## am-In₂O₃, O atom (bonded to 3 In; 2.63 Å from the defect) at an O vacancy (charge +2; the missing O was bonded to 4 In; nearest metals In at 2.2 Å, In at 2.3 Å, In at 2.3 Å, In at 2.7 Å and In at 3.6 Å)
HSE06 on r2SCAN geometries results
remark: such values missed their lab check; a learned potential made the glass; includes a lasting rearrangement of the glass
¹⁷O quadrupole coupling constant (C_Q): 5.53 MHz

## bare copper(111), (cyclopentadienyl)tris(dimethylamido)hafnium adsorbed on a full inhibitor layer of 1,3-dimethylimidazol-2-ylidene (bound by IMe → C5H7N2* + ½ H2; 3.4 per nm²), less one molecule per cell,, simulation cell cross-section 1.48 nm²
transition-state theory on rev-vdW-DF2//r2SCAN+rVV10 results
remark: not checked against measurements; with estimated vibrations
Arrhenius desorption activation energy of the intact molecule at 250 °C: 0.65 eV
log10 of the molecular desorption rate constant in s⁻¹ at 150 °C: 11.3
log10 of the molecular desorption rate constant in s⁻¹ at 250 °C: 12.8

## amorphous TiO₂ with 4.1×10¹⁴ OH/cm², reaction O-H* + Hf(NMe2)4 → O-Hf(NMe2)3* + HNMe2 (Hf(NMe2)4 = tetrakis(dimethylamido)hafnium) at a full inhibitor layer of aniline (bound by aniline + OH* → C6H6N* + H2O; 2.7 per nm²), less one molecule per cell,, simulation cell cross-section 1.46 nm²
r2SCAN+rVV10 results
remark: not checked against measurements; one patch of a glass that a learned potential made; the separated products may be too high
ΔE, separated reactants → separated products: -1.90 eV

## gas-phase dissociation WEtF5 → WEtF4 + F
ωB97M-V//ωB97X-D3(BJ) results
remark: not checked against measurements
bond strength (BDE, 0 K): 4.16 eV

## cubic wolfram (W) in Im3̄m, O interstitial at the (112) coherent twin boundary
r2SCAN results
Bader charge on O at the most stable fault site: -1.34 e
d_min(O–X) at the minimum-energy site in the fault, X = any neighbouring atom: 2.029 angstrom
Bader charge on O in the bulk-like region far from the fault: -1.30 e
shortest bond length of O in the bulk-like region away from the fault: 1.954 angstrom
relaxation volume at a bulk-like site far from the fault plane: 9.4 Å^3

## an isolated pair of neutral Ca and Cr atoms, lowest electronic state found, relative to the separate atoms
scalar-relativistic r2SCAN results
remark: not checked against measurements
interaction energy at a separation of 1.8 Å: 2.732 eV
interaction energy at a separation of 2 Å: 1.523 eV
interaction energy at a separation of 2.2 Å: 0.824 eV
interaction energy at a separation of 2.4 Å: 0.118 eV
interaction energy at a separation of 2.6 Å: -0.312 eV

## N2 adsorbed on Rh(111) precovered with 7.0 Cl per nm², 1.01 nm² cell
optB88-vdW//rev-vdW-DF2 results
remark: the same calculation in rev-vdW-DF2 missed its lab check on clean surfaces; it binds differently on the clean surface
change in E_ads with respect to the pristine surface (positive = less strongly bound): 0.48 eV

## reaction Al(C2H5)(dmap)* → Al(C2H5)* + dmap* on Al/Ni-terminated NiAl(110), dmap: 1-dimethylamino-2-propoxide
rev-vdW-DF2 results
remark: DFT didn't follow the whole path
transition-state Al–O bond length for the bond being broken: 2.82 angstrom
ν‡ (magnitude of the imaginary frequency, fixed slab): 99 cm-1
transition-state net Bader charge of the adsorbate: -0.17 e
ZPE correction to Ea,fwd: -0.04 eV

## Si₄O₅N₂ on (001)-oriented Si, O atom (bonded to 2 Si at 1.62 to 1.66 Å with an angle of 121°; 3.3 Å from the defect's centre; 1.8 Å into the Si from the interface) at a Si dangling bond (backed by three Si, a model of the Pb1 centre) (charge +1; 1.4 Å into the Si from the interface) in a stack
PBEsol ΔSCF on HSE06 geometries results
remark: atoms' shifts narrowly missed their lab check; one small model of the interface
O 1s core-level shift (CLS) referenced to the same atom in the defect-free cell: 0.37 eV
O 1s binding-energy shift excluding final-state screening, vs. the same atom with no defect: 0.47 eV
final-state component of the O 1s CLS vs. the same atom in the defect-free cell: -0.10 eV

## a-Ga-Zn-O (cation ratio Ga:Zn = 5:1), O atom (bonded to 2 Ga and 1 Zn at 1.79 to 2.13 Å), defect-free, melt-quenched sample 2
LAK on r2SCAN geometries results
remark: such values missed their lab check; a learned potential made the glass
¹⁷O quadrupole coupling constant (C_Q): -4.76 MHz

## bare Ru(0001) following fluorine adsorption, 11.9 × 10¹⁴ cm⁻² F added, removal of one surface atom as RuF5(g), 0.76 nm^2 surface supercell
RPBE//r2SCAN+rVV10 results
remark: not checked against measurements; an upper bound
E_rem, lowest value among the sites found, any ligands sourced from the surface: 3.72 eV

## cubic cobalt disilicide (CoSi₂) in Fm3̄m, Mg diffusion via vacancies, occupying the Si lattice site, associated with a missing Si atom
r2SCAN results
QTAIM (Bader) net atomic charge of Mg at the saddle point: 1.59 e
Mg magnetic moment at the saddle point: 0.0 μB
relaxation volume at the saddle point: 4.0 Å^3
shortest Mg–Co separation in the transition-state geometry: 2.44 angstrom
shortest Mg–Si separation in the transition-state geometry: 2.67 angstrom

## SiFN(CH₃)₂* on the Si-terminated RhSi(011) surface (MnP structure type, axes b < a < c)
rev-vdW-DF2 results
closest N(ads)–Si(surf) contact: 1.97 angstrom
closest Si(ads)–Rh(surf) contact: 2.31 angstrom
shortest Si_ads–Si_surf distance: 2.81 angstrom
C–N bond length in the adsorbate: 1.49 angstrom
N–Si bond length in the adsorbate: 1.91 angstrom
Si–F bond length in the adsorbate: 1.62 angstrom

## gas-phase abstraction pathway from SiH₃I + H to SiH₃ + HI
ωB97M-V//ωB97X-D3(BJ) results
Eckart tunneling correction factor for the highest transition state at 100 °C: 1
Eckart tunneling correction factor for the highest transition state at 200 °C: 1
Eckart tunneling correction factor for the highest transition state at 300 °C: 1
Eckart tunneling correction factor for the highest transition state at 400 °C: 1

## clean (110) surface of GaAs, O atom (in O2; bonded to O, and to As of the surface) of reacted O3 (split into O2 (on As and Ga) and O (on Ga)), areal coverage of 0.74 per square nanometer
PBEsol ΔSCF on r2SCAN+rVV10 geometries results
remark: not checked against measurements; other products may be lower; less sure, as electrons probably drifted into a level that the hole pulls down
O 1s core-electron binding energy shift (ΔCEBE) relative to O bound to O in an isolated O₃ molecule: -5.33 eV

## (110)-stacked superlattice of perovskite-structured SrTiO₃ and CaHfO₃, 1 and 1 cation planes in turn, stress-free, space group Ccc2, pseudocubic axes a ≤ b, single domain at 0 K and fixed strain
PBEsol results
remark: the same calculation in r2SCAN+rVV10 missed its lab check; the cell is polar, so this may be a frozen ferroelectric's response; omits the quantum motion that keeps real SrTiO3 non-polar
k value normal to the layers between fields of ±1 MV/cm: 46.8
induced polarization perpendicular to the layers at E = 1 MV/cm: 4.06 μC/cm2
dielectric energy density under a field of 1 MV/cm applied normal to the layers: 2.02 J/cm³

## the reaction Co(acac)2(g) + SiCl4(g) + 3 H2(g) → CoSi(s) + 2 CH2CCHCCH(g) + 4 HCl(g) + 4 H2O(g), acac: acetylacetonate
r2SCAN+rVV10//rev-vdW-DF2 results
remark: this method missed its lab check, putting depositions too far uphill
reaction energy (electronic): 10.42 eV
Gibbs free energy of reaction at 200 °C and 1 bar partial pressure of each gas: 5.89 eV
Gibbs free energy of reaction at 300 °C and 1 bar partial pressure of each gas: 4.99 eV
Gibbs free energy of reaction at 400 °C and 1 bar partial pressure of each gas: 4.10 eV

## am-Ga₂O₃, Ga atom (bonded to 4 O; 3.39 Å from the defect) at an O vacancy holding two H (charge 0; as two H on metals; the missing O was bonded to 3 Ga; nearest metals Ga at 1.6 Å, Ga at 1.8 Å, Ga at 2.7 Å, Ga at 2.8 Å and Ga at 3.4 Å)
LAK on r2SCAN geometries results
remark: such values missed their lab check; a learned potential made the glass
quadrupole interaction constant C_Q of the ⁷¹Ga nucleus: 35.0 MHz

## unsupported 6-cation-layer Hf₀.₅Zr₀.₅O₂ (001) slab cleaved from the tetragonal P42/nmc phase, indexed on a 3.6 × 3.6 × 5.2 Å cell, Hf and Zr in alternate planes, in-plane lattice relaxed, with areas as cut, bare
LDA on r2SCAN+rVV10 geometries results
remark: not checked against measurements; the film left that phase as it relaxed, and what it became depends on the search
surface excess energy per unit area relative to the parent crystal, averaged over both sides: 1.190 J/m^2
E − E(bulk monoclinic P21/c): 402.0 meV per cation
abs. face-to-face vacuum-level offset: 0.00 eV

## bare Si(100), with buckled dimers (p(2×2)), reaction ZrCl4 → ZrCl3* + Cl* (dissociative adsorption), slab area 1.18 nm² per cell
RPBE//r2SCAN+rVV10 results
remark: r2SCAN+rVV10 missed its lab check on barriers; a higher saddle may lie on the way; the saddle covers only a later part of the step
activation energy Ea measured from the adsorbed state: -0.17 eV
TS energy relative to isolated reactants: -0.63 eV
activation energy of the backward reaction: 0.04 eV
effective barrier (largest climb from any state to a later one along the reaction path): 0.00 eV

## Cd (single atom) / free-standing 1L h-BN with tetravacancy (1 N + 3 adjacent atoms missing)
RPBE on r2SCAN+rVV10 geometries results
remark: the same calculation in r2SCAN+rVV10 missed its lab check
−ΔE_ads at the most stable site, relative to the free atom: 1.86 eV
ΔE_min (ref. adatom on pristine sheet): -1.98 eV

## low-density amorphous structure of InGaZnO₄ at 5.53 grams per cubic centimetre, Ga atom (bonded to 4 O; to 5 O without the defect; 2.31 Å from the defect) at an O vacancy (charge 0; the missing O was bonded to 2 Ga and 3 Zn; nearest metals Zn at 1.7 Å, Ga at 1.7 Å, Ga at 2.3 Å, Zn at 2.4 Å and Zn at 2.5 Å)
HSE06 on r2SCAN geometries results
remark: such values missed their lab check; a learned potential made the glass
quadrupole interaction constant C_Q of the ⁷¹Ga nucleus: -20.3 MHz

## Ru4 cluster adsorbed on clean ZrN(100), most favorable stacked or standing-up configuration
r2SCAN+rVV10 results
r_min(Ru-Ru) within the cluster: 2.43 angstrom
distance to the nearest surface N atom: 1.99 angstrom
net Bader charge of the cluster: -1.72 e
net Hirshfeld spin moment of the cluster: 3.5 μB
E_adh, frozen free-cluster reference (positive = bound): 10.91 eV

## one Hf atom on free-standing monolayer 1H-MoS2 with two neighbouring empty S columns, at the transition state for passing through
r2SCAN+rVV10 results
distance from the sheet's mid-plane: 0.42 angstrom
Hf Bader charge: 1.54 e
Hirshfeld atomic spin moment, Hf: 0.15 μB
net spin moment: 0 μB
nearest-neighbor Hf–Mo distance: 2.44 angstrom
nearest-neighbor Hf–S distance: 2.57 angstrom

## gas-phase bond fission of MoOCl(NH₂) yielding MoO(NH₂) + Cl
B2GP-PLYP-D3(BJ)//ωB97X-D3(BJ) results
remark: not checked against measurements; a ground state's spin is unsure
bond strength (BDE, 0 K): 4.46 eV

## α-cristobalite SiO₂(101) surface with 4.9 single silanol groups per nm², band of the Mo-C stretch of C bonded to Mo and O (mixed with the skeletal bend at C bonded to Mo and O; the higher in wavenumber of 2 such; one mode per cell) at the reacting site after the step Mo(CO)6 → Mo(CO)5* + CO, supercell cross-section 1.6 nm²
PBEsol results
remark: the product may have lower forms
d_avg of the bonds involved in the stretching mode: 1.950 angstrom

## the gas-phase protolysis AlH(CH3)2 + HCOOH → AlH(HCOO)(CH3) + CH4
collision theory for hard spheres 5 Å across results
remark: not checked against measurements; no saddle was found, and the real rate may be far lower
log10 rate constant (upper bound, cm3 molecule-1 s-1, 100 °C, high-P limit): -9.4
log10 rate constant (upper bound, cm3 molecule-1 s-1, 200 °C, high-P limit): -9.3
log10 rate constant (upper bound, cm3 molecule-1 s-1, 300 °C, high-P limit): -9.3
log10 rate constant (upper bound, cm3 molecule-1 s-1, 400 °C, high-P limit): -9.2

## [Pt(OH)(H₂O)₃]⁺ in aqueous solution, singlet, square-planar structure
ωB97M-V/SMD//B3LYP-D4 with 12 explicit outer waters results
average total charge on the outer waters (IAO analysis): 0.36 e

## polar Pca2₁ orthorhombic HfO₂, pinned to the (101) surface mesh of the polar phase at +2% biaxial strain, own lowest-energy film orientation
r2SCAN+rVV10 results
mean Bader charge on Hf atoms: 2.74 e
mean Bader charge on O atoms: -1.37 e

## Hf₀.₅Zr₀.₅O₂ in the tetragonal P42/nmc structure with Ba replacing 3.12% of the cations, charge-balanced by vacancies on 1.56% of the O sites, 0% biaxial strain relative to the polar phase's (111) plane, lowest-energy orientation for this phase, one Zr₁₆Hf₁₅BaO₆₃ SQS cell
LDA results
remark: not checked against measurements; the tetragonal cell is distorted, and is tetragonal only on average
shortest edge length of the pseudo-cubic unit cell: 5.058 angstrom
intermediate pseudocubic lattice constant: 5.077 angstrom
pseudocubic long-axis length: 5.100 angstrom

## Ru(C₂H₅)F₄* + H* → RuF₄* + C₂H₆* on Al-terminated RuAl(100)
RPBE//rev-vdW-DF2 results
remark: the saddle is only one stage's, and another may be higher; a much lower path may exist; DFT didn't follow the whole path
Ea relative to separately adsorbed reactants: 1.39 eV

## neutral Mg atom interacting with a neutral Zn atom in vacuum, lowest state found, referenced to the free atoms
scalar-relativistic CCSD(T) results
remark: not checked against measurements
interaction energy at a separation of 1.1 Å: 38.69 eV
interaction energy at a separation of 1.2 Å: 26.44 eV
interaction energy at a separation of 1.3 Å: 18.76 eV
interaction energy at a separation of 1.4 Å: 13.71 eV
interaction energy at a separation of 1.5 Å: 10.25 eV
interaction energy at a separation of 1.6 Å: 7.704 eV